DFT results

rev-vdW-DF2 gives Ta3VSe10 [Pm] a ΔH_mix relative to V2Se5 (Pmmn) and Ta2Se5 (Pmmn) of 3.455 meV/atom and a hole conductivity effective mass (directional harmonic mean) of 0.756 m₀.